Computed values

AlMo4Ti5 [P4/mmm] / LDA (VWN) / DOS within ~0.2 eV of EF: 1.336 states/eV per atom
TiCs2F4Cl2 [C2/m], +1.6% biaxial strain parallel to (001) / DSH / theoretical E_gap: 8.18 eV